Calculated properties

optB88-vdW//rev-vdW-DF2 predicts that a B2 adsorbate on γ-phase TiAl(110) with Al termination (remark: the same calculation in rev-vdW-DF2 missed its lab check) has an energy of formation from BH3(g) and H2(g) of -1.52 eV.

optB88-vdW//rev-vdW-DF2 predicts that Ta((CH3)3CN)(HN(CH3)2)(N(CH3)2)(NH2) adsorbed on N-terminated ε-TaN(10-11) (remark: the same calculation in rev-vdW-DF2 missed its lab check) has an E_f (vs. Ta(s), CH4(g), NH3(g), H2(g)) of 0.56 eV.